Compound	Case	Theory	Remark	Formation energy [eV]
half-Heusler YNiBi	neutral B at an interstitial site (B_{i}), 24-atom cell, μ_i = μ_i(pure element)	r2SCAN	doubtful: it includes the strain energy of another functional's geometry	3.93